At the GFN1-xTB (tight binding) level, Bi substituting for Si (site 4 of 5) in Si5C7 (Pmm2) (1 in 20) shows a mean density of states in a window of roughly ±0.4 eV centred on E_F of 0.126 states/eV per atom.
At the r2SCAN meta-GGA level, RhNiPt3 (No. 8) shows a mass per unit volume of 17.37 g/cm^3, a mean nearest-neighbour distance of 2.687 Å, a unit-cell edge length a of 8.617 Å, a b-axis lattice constant of 3.841 Å, a c lattice constant of 6.086 Å and a cell angle beta (conventional cell) of 134.9 deg.
At the HSE06 hybrid DFT level, MnCo4Te6 (No. 148) (remark: not the ground state; doubtful: the reference from which the result counts may be unsound) shows a ΔH_mix relative to Co5Te6 (R-3) and Mn5Te6 (R-3) of -187.3 meV/atom.
At the HSE06 hybrid DFT level, the neutral Ca(i) defect in Ba2Ca2PBiO (No. 107) (relative to the pure elements, supercell of 35 atoms) (remark: doubtful: it includes the strain energy of another functional's geometry) shows a formation energy of 2.73 eV.
According to optPBE-vdW, the (110) face of TiMnCoGe (No. 216) (slab thickness = 8.1 Å) has a net magnetization of 0.33 μ_B/atom.
At the vdW-DF level, the (11-20) surface of Hf2NiCu3Al2 (P3m1) (8.3 Å film) shows a mean density of states in a window of roughly ±0.2 eV centred on E_F of 0.750 states/eV per atom.
According to r2SCAN meta-GGA, the neutral v(Ni) defect (site 2 of 4) in TiNi9Zn2 (No. 123) (48-site supercell) has an average outward breathing displacement of the defect's nearest neighbours of -0.020 Å and a maximum host-atom displacement Δr_max of 0.072 Å.
At the r²SCAN+D3(BJ)-ATM level, a vanadium atom occupying a Si lattice site in Hf2GeSiO8 (No. 35) (substitution level 1/4) shows a total magnetization of the cell of 1 μ_B and a maximum local spin moment of 0.847 μ_B.
According to HISS, the (10-10) face of Sc2ZnAl3 (No. 194) (slab thickness = 9.2 Å) (remark: doubtful: it includes the strain energy of another functional's geometry) has a surface energy γ of 1.43 J/m^2.
At the r2SCAN meta-GGA level, the Mg(Na) defect in Na4BeAlSi4O12Cl (No. 82) (substitution level 1/8) shows a calculated largest spacing between adjacent energy levels near the Fermi level of 5.138 eV and a calculated electronic gap between occupied and empty levels of 0.000 eV.
According to DFT (PBEsol), ScCrO4 (No. 141) has a formation enthalpy of -2.55 eV atom⁻¹.
At the DFT (PBEsol) level, the Ge(In) defect in In2AlTe4 (No. 121) (substitution level 1/8) shows a substitutional energy of 0.59 eV.
According to DFT (PBEsol), Cs2KLi3Se3O12 (No. 44) has a cell volume per atom of 19.0 A^3/atom.
According to r2SCAN meta-GGA, the neutral Rb(i) defect in RbNaAgSb (No. 11) (relative to the pure elements, supercell of 32 atoms) has a formation energy of 1.43 eV.
At the HSE06 hybrid DFT level, the (11-20) face of YAlCO (No. 186) (slab thickness = 6.9 Å) shows an ionization potential of 3.90 eV.
At the r2SCAN meta-GGA level, the (010) face of Cd2HgTe3 (No. 9) (slab thickness = 6.9 Å) shows an E_vac − E_CBM of 3.85 eV.